DFT results

Zn2GeSiN4 (P21) by PET-OMat-S (machine-learned potential) → formation energy -0.54 eV/atom
Si5 Sn1 (Imm2), Si-site Al (next to 4 Si), 4% Al by LDA (remark: doubtful: the k-points may have missed a band edge, or a crossing of bands) → calculated widest gap near the Fermi level 0.418 eV
Cu3Au-type Ag3Au by PW91 → density of states within about 0.4 eV of the Fermi level 0.268 states/eV per atom
ordered Mg0.125Zn0.875O (Pm) by GGA-PBEsol → calculated widest gap near the Fermi level 0.908 eV, calculated gap between filled and empty levels 0.908 eV
scandium oxide (Sc2O3) (P-3m1), (10-11) face, 10.3 Å film by r²SCAN → surface energy 2.06 J/m2
CoCuAl2 (P4/mmm), (110) surface, 10.2 Å film by r²SCAN → density of states within about 0.2 eV of the Fermi level 0.330 states/eV per atom, largest spin moment on one atom 1.188 μB
N5 Ta4 (I4/m), neutral N monovacancy (5-fold site), 36-atom cell by LDA → density of states within about 0.4 eV of the Fermi level 0.240 states/eV per atom
ordered Mo0.875W0.125 (Im-3m), W-site Ta, 1 in 4 by GGA-PBEsol → density of states within about 0.4 eV of the Fermi level 0.621 states/eV per atom
Ti2HfCN2 (I4/mmm), (110) surface, 4.4 Å film by revPBE → density of states within about 0.2 eV of the Fermi level 0.458 states/eV per atom
Au1 In1 Sn1, thin (110)-oriented layer, about 9 Å thick, with Ag for the outermost In by GGA-PBE (remark: doubtful) → density of states within about 0.2 eV of the Fermi level 0.314 states/eV per atom
Cu4 Na1 S4 (P-3m1) by GGA-PBEsol → formation energy -0.41 eV/atom
SrHfO3 (Pnma), (001) surface, 5.7 Å film by GGA-PBEsol → ionization energy 5.33 eV
N8 Nb7 Ti1 (Pmm2), Nb-site Ta (site 5 of 5), 7.14% Ta by r²SCAN → density of states within about 0.4 eV of the Fermi level 0.265 states/eV per atom
C14 Laves phase ZrRe2 by r²SCAN → lattice constant a 5.275 Å, lattice constant c 8.649 Å, density 14.78 g/cm³, mean distance to the nearest neighbour 2.750 Å, mean distance from Zr to its 16 nearest neighbours 3.127 Å; vs measured: a = 5.262, c = 8.593 Å (MgZn2 type (C14), X-ray diffraction)
ordered SrAl0.5Ga0.5Ge (Pmm2) by TPSS → density of states within about 0.4 eV of the Fermi level 0.406 states/eV per atom
Hf1 Re1 Si1 (P31m), neutral Hf-on-Re antisite, 27-atom cell, from the pure elements by r²SCAN → formation energy 1.62 eV
1T-hafnium disulfide (P-3m1), 2D form, 2 layers by HSE06@PBE → calculated smallest direct gap 3.041 eV
alumina (Al2O3) (R3m), (11-20) face, 4.5 Å film by GGA-PBEsol → ionization energy 6.44 eV
Hf1 Pt2 S1 Se5 (Cm) by HSE06@PBE → calculated band gap 0.54 eV
Cd3Br4Cl2 (P-1), sheet, 2 layers by r2SCAN+D4 (remark: doubtful) → hole mass (harmonic mean over directions) 1.633 m_e
ordered Hf0.5Zr0.5O2 (P21/m), (0 1 0) face, 7.1 Å film by SevenNet-l3i5+D3(BJ) (machine-learned potential) → surface energy 1.31 J/m2
ruthenium aluminide (RuAl), thin (110)-oriented layer, about 11 Å thick, with Si for the outermost Al by GGA-PBE → density of states within about 0.2 eV of the Fermi level 0.768 states/eV per atom
Al2 Mg1 N8 Si3 Zn2 (Pm) by GGA-PBEsol → hole mass (harmonic mean over directions) 0.964 m_e, energy of mixing from Zn3Al2Si3N8 and Mg3Al2Si3N8 in the Pm structure 0.920 meV/atom
Sn3PbF8 (Pm-3m) by GGA-PBE → hole mass (harmonic mean over directions) 2.968 m_e
As1 In3 Sb2 (P3m1), (11-20) face, 9.0 Å film by LDA → electron affinity 4.03 eV
Janus SnSSe (P3m1), sheet, 3 layers by LDA (remark: doubtful) → electron affinity 5.87 eV
NbWTi2O8 (Immm) by GGA-PBE (remark: doubtful: it includes the strain energy of another functional's geometry) → energy of mixing from WTiO4 and NbTiO4 in the Cmmm structure -0.671 meV/atom
InGa2Al3As2P4 (P1) by GGA-PBEsol → formation energy -0.41 eV/atom
NiAs-type aluminum phosphide (P63/mmc), P-site C, under -0.5% of biaxial strain in the (0001) plane, 1 in 36 by r²SCAN (remark: doubtful) → density of states within about 0.4 eV of the Fermi level 0.158 states/eV per atom
ordered Cs0.5K0.5F (P4/mmm), (1 1 0) face, 8.8 Å film by RPBE (remark: doubtful: it includes the strain energy of another functional's geometry) → surface energy 0.03 J/m2
C1 Ge5 Si2 (P3m1), (11-20) face, 5.6 Å film by GGA-PBE → density of states within about 0.2 eV of the Fermi level 0.288 states/eV per atom
ordered CdS0.2Te0.8 (Cm) by r²SCAN → volume 33.2 Å³/atom